Simulation summary

| Crystal | Symmetry | System | Theory | Calculated direct band gap [eV] |
|---|---|---|---|---|
| orthorhombic La2CuAsS5 | #46 | on the lattice of La2CuSbS5 | PBEsol | 1.291 |